{"formula": "gas-phase reaction Cu(acac)(PF3) → Cu(acac) + PF3", "case": "acac: acetylacetonato", "xc": "ωB97M-V//PBE0-D3(BJ)", "remark": "this method missed its lab check", "reaction Gibbs free energy at 500 K and 1 bar [kJ/mol]": 46, "reaction Gibbs free energy at 700 K and 1 bar [kJ/mol]": 12}
{"formula": "the gas-phase reaction Rh(Me-amd)3 + H2 → RhH(Me-amd)2 + HMe-amd", "case": "Me-amd: N,N'-dimethylacetamidinato", "xc": "ωB97M-V//PBE0-D3(BJ)", "remark": "not checked against measurements", "reaction Gibbs free energy at 500 K and 1 bar [kJ/mol]": -6, "reaction Gibbs free energy at 700 K and 1 bar [kJ/mol]": -22}